| Crystal | Functional | Shortest adsorbate-to-substrate O–Si bond distance [Å] | Shortest adsorbate-to-substrate Si–Co bond distance [Å] | Shortest bond between an Si atom of the adsorbate and an Si atom of the surface [Å] | Intra-adsorbate O–Si bond length [Å] |
|---|---|---|---|---|---|
| SiO/CoSi2(111) (Si-terminated) | rev-vdW-DF2 | 1.71 | 2.37 | 2.52 | 1.70 |